Q: What does ωB97M-V/SMD//B3LYP-D4 give for the third transition state in the aqueous cleavage of the Si-As bond of SiF3-AsH2 (a cluster model of arsenic-doped silicon) by water (3 further explicit waters, in pure water, associative path; at this point: Si-As breaks and 2 H transfers)?
A: The Si-As WBO (bond to leaving group) is 0.65, the IAO charge on the central Si atom is 1.85 e and the IAO charge on the leaving As is -0.01 e.

Task: estimate the ωB97M-V/SMD//B3LYP-D4 result for the first transition state in the aqueous oxidation of the Si-As bond of SiF3-AsH2 (a cluster model of arsenic-doped silicon) by peracetic acid (3 further explicit waters, etchant at 1 mol/L, multistep oxidation; at this point: Si-O forms and H transfer).
Answer: Si-As WBO (bond to leaving group) 0.96, IAO charge on the central Si atom 1.70 e, IAO charge on the leaving As -0.07 e and Si-O WBO (bond being formed) 0.29

Task: estimate the ωB97M-V/SMD//B3LYP-D4 result for the first transition state in the aqueous oxidation of the Si-As bond of SiH2(OH)-AsH2 (a cluster model of arsenic-doped silicon) by H2O2 with F⁻ (3 further explicit waters, etchant at 1 mol/L, its parts already together, multistep oxidation; at this point: Si-F forms).
Answer: Si-As WBO (bond to leaving group) 0.95, IAO charge on the central Si atom 0.98 e, IAO charge on the leaving As -0.11 e and Si-F WBO (bond being formed) 0.15

Task: estimate the ωB97M-V/SMD//B3LYP-D4 result for the first transition state in the aqueous cleavage of the Si-As bond of SiH2(OH)-AsH2 (a cluster model of arsenic-doped silicon) by water (helped by NH3) (3 further explicit waters, etchant at 1 mol/L, associative path; at this point: Si-O forms and H transfer).
Answer: Si-As WBO (bond to leaving group) 0.94, IAO charge on the central Si atom 0.96 e, IAO charge on the leaving As -0.14 e and Si-O WBO (bond being formed) 0.38